Computed values

tetragonal Mo$_{5}$W$_{4}$Nb (P4/mmm) by PET-MAD-S 1.6 (machine-learned potential) → elastic stiffness constant C$_{44}$ 86.80 GPa, polycrystalline Poisson's ratio ν (Hill average) 0.300, speed of sound (longitudinal, polycrystalline) 4.942 km/s, S-wave velocity of the polycrystalline material 2.639 km/s, Debye temperature from elastic wave velocities 347.9 K
HgZn3S4 (P3m1), (11-20) surface, 5.8 Å film by DFT-r2SCAN → E$_{vac}$ − E$_{VBM}$ 6.32 eV
tetragonal Ir$_{12}$Hf$_{3}$Sc (P4/mmm), neutral iridium vacancy ($\mathrm{V_{Ir}}$) (site 3 of 5), 32-atom cell, chemical potentials of the pure elements by MACE-MPA-0 (machine-learned potential) → E$_{f}$ 2.56 eV
FePd2Ni5 (I4/mmm) by MACE-MPA-0 (machine-learned potential) → lowest zone-centre optic mode frequency (negative when imaginary) 119.9 cm^-1
Zn3SSeTe (Imm2) by DFT-r2SCAN → theoretical maximum gap around the Fermi energy 1.673 eV, theoretical energy gap between occupied and unoccupied states 1.673 eV
orthorhombic Mo$_{3}$WSe$_{6}$Te$_{2}$ (Imm2), neutral selenium vacancy ($\mathrm{V_{Se}}$) (site 2 of 3), 24-atom cell, chemical potentials of the pure elements by r2SCAN+rVV10 → E$_{f}$ 3.47 eV
orthorhombic CdNa$_{2}$Br$_{4}$ (Cmmm), neutral sodium antisite on the cadmium site ($\mathrm{Na_{Cd}}$), supercell size: 28 atoms by DFT-HSE06 → theoretical energy gap between occupied and unoccupied states 0.000 eV, net spin magnetization integrated over the cell 1 μB, largest on-site spin moment 0.152 μB
IrNi2 (I4/mmm) by DFT (LDA) → electronic density of states near the Fermi level (within about 0.4 eV) 1.712 states/eV per atom
Ni3Si (Pm-3m), Zn substituting for Ni, 1 in 24 by DFT-r2SCAN → substitution energy E$_{sub}$ 0.41 eV
K4ZnSb2 (R-3m), (11-20) surface, 5.9 Å thick film by DFT-PBEsol → surface energy σ 0.22 J m-2
tetragonal GaAlAg$_{2}$S$_{4}$ (I$\bar{4}$) by DFT (LDA) → bulk modulus B$_{0}$ 80 GPa
monoclinic Ga$_{9}$Cu$_{2}$Ca$_{3}$ (C2/m), neutral gallium vacancy ($\mathrm{V_{Ga}}$) (6-fold site), 28-atom cell, chemical potentials of the pure elements by AM05 (remark: doubtful: it includes the strain energy of another functional's geometry) → E$_{f}$ 1.30 eV